First-principles data

Crystal  Symmetry  System  Functional  MFA Curie temperature from force-theorem Jij [K]
trigonal Mg-Ni compound MgNi11  P-3m1  transition: Curie  PBE force theorem, mean field  333
cubic MnNiGe (manganese nickel germanide)  F-43m  transition: Curie  PBE force theorem, mean field  939